PBE gives the (010) Nb2AsP surface (Imm2, No. 44) (film thickness 5.1 Å) a mean distance to the nearest neighbour of 2.518 Å, a distance between the film's outermost nuclei of 3.415 Å and a shortest distance between two atoms of 2.462 Å.

PBEsol gives a (001) film of Ba2CuO3 (about 13 Å thick (on the ordered crystal's own axes), with Pb for the outermost Ba) a mean distance to the nearest neighbour of 2.144 Å, a height between the outermost atoms of 10.10 Å and a distance from a replaced site to the nearest atom of the rest of the film of 2.567 Å.

PBEsol predicts that the (100) Hf2GeSi3 surface (C2, No. 5) (film thickness 6.6 Å) has a mean distance to the nearest neighbour of 2.636 Å, a distance between the film's outermost nuclei of 4.575 Å and a shortest distance between two atoms of 2.596 Å.

PBE predicts that the (001) surface of In (I4/mmm) (9.2 Å film) has a mean distance to the nearest neighbour of 3.379 Å and a distance between the film's outermost nuclei of 7.050 Å.

PBE predicts that the (110) surface of NiCuAl2 (P4/mmm) (4.1 Å film) has a mean distance to the nearest neighbour of 2.487 Å, a distance between the film's outermost nuclei of 2.214 Å and a shortest distance between two atoms of 2.456 Å.

LDA predicts that the (100) surface of tetragonal SrTiO3 (I4/mcm) (8.2 Å film) has a mean distance to the nearest neighbour of 1.974 Å, a distance between the film's outermost nuclei of 7.406 Å and a shortest distance between two atoms of 1.745 Å.

PBE predicts that the (110) MgCdO2 surface (P4/mmm, No. 123) (film thickness 4.6 Å) has a mean distance to the nearest neighbour of 2.162 Å, a distance between the film's outermost nuclei of 2.481 Å and a shortest distance between two atoms of 2.039 Å.

PBEsol gives the (100) GeSi2C2Sn surface (Imm2, No. 44) (film thickness 9.3 Å) a mean distance to the nearest neighbour of 2.009 Å, a distance between the film's outermost nuclei of 8.127 Å and a shortest distance between two atoms of 1.763 Å.

PBEsol gives the (10-10) MoNbAs2 surface (P-3m1, No. 164) (film thickness 5.8 Å) a mean distance to the nearest neighbour of 2.568 Å, a distance between the film's outermost nuclei of 4.968 Å and a shortest distance between two atoms of 2.530 Å.

PBEsol predicts that the (110) rock-salt CaS surface (film thickness 10.0 Å) has a mean distance to the nearest neighbour of 2.747 Å, a distance between the film's outermost nuclei of 7.964 Å and a shortest distance between two atoms of 2.697 Å.

PBE predicts that the (100) LiNiP surface (P4/nmm, No. 129) (film thickness 5.6 Å) has a mean distance to the nearest neighbour of 2.317 Å, a distance between the film's outermost nuclei of 3.970 Å and a shortest distance between two atoms of 2.132 Å.

PBE+D3(BJ) predicts that a sheet of InGa3Se4 (Cm) (2 layers) has a mean distance to the nearest neighbour of 2.492 Å, a height between the outermost atoms of 13.16 Å and a mean spacing of the layers of 8.074 Å.

PBE predicts that the (100) surface of TaNbN2 (Imm2) (7.4 Å film) has a mean distance to the nearest neighbour of 2.148 Å, a distance between the film's outermost nuclei of 5.768 Å and a shortest distance between two atoms of 2.051 Å.

PBEsol predicts that the (100) surface of BaSrO4 (Pmn21) (5.1 Å film) has a mean distance to the nearest neighbour of 1.841 Å, a distance between the film's outermost nuclei of 2.579 Å and a shortest distance between two atoms of 1.492 Å.

PBE gives the (110) NbP surface (I4_1md, No. 109) (film thickness 8.3 Å) a mean distance to the nearest neighbour of 2.480 Å, a distance between the film's outermost nuclei of 7.224 Å and a shortest distance between two atoms of 2.394 Å.

PBE gives the (10-10) TiMoN2 surface (P-3m1, No. 164) (film thickness 7.4 Å) a mean distance to the nearest neighbour of 2.082 Å, a distance between the film's outermost nuclei of 6.188 Å and a shortest distance between two atoms of 1.989 Å.

PBEsol gives the (001) HfTiO4 surface (P-42_1m, No. 113) (film thickness 12.3 Å) a mean distance to the nearest neighbour of 1.884 Å, a distance between the film's outermost nuclei of 10.86 Å and a shortest distance between two atoms of 1.824 Å.

r2SCAN+D3(BJ) gives a sheet of La2GeBr2 (R-3m) (1 layer) a mean distance to the nearest neighbour of 3.077 Å, a height between the outermost atoms of 6.967 Å and a lattice constant a of 4.402 Å.

r²SCAN predicts that the (110) alpha-ThSiO4 surface (film thickness 10.1 Å) has a mean distance to the nearest neighbour of 1.753 Å, a distance between the film's outermost nuclei of 9.387 Å and a shortest distance between two atoms of 1.627 Å.

PBEsol gives the (001) Sn4Ge3 surface (C2/m, No. 12) (film thickness 12.3 Å) a mean distance to the nearest neighbour of 2.810 Å, a distance between the film's outermost nuclei of 10.03 Å and a shortest distance between two atoms of 2.697 Å.

PBEsol predicts that the (100) SnPb2Se2Te surface (Immm, No. 71) (film thickness 8.7 Å) has a mean distance to the nearest neighbour of 2.854 Å, a distance between the film's outermost nuclei of 6.800 Å and a shortest distance between two atoms of 2.762 Å.

PBEsol predicts that the (100) Cd5S4Se surface (Imm2, No. 44) (film thickness 6.2 Å) has a mean distance to the nearest neighbour of 2.487 Å, a distance between the film's outermost nuclei of 4.670 Å and a shortest distance between two atoms of 2.452 Å.

PBEsol gives the (010) surface of ZrO2 (Pnma) (4.0 Å film) a mean distance to the nearest neighbour of 1.948 Å, a distance between the film's outermost nuclei of 2.401 Å and a shortest distance between two atoms of 1.944 Å.

PBE gives the (010) WMoGe2Si2 surface (Amm2, No. 38) (film thickness 4.6 Å) a mean distance to the nearest neighbour of 2.549 Å, a distance between the film's outermost nuclei of 3.100 Å and a shortest distance between two atoms of 2.485 Å.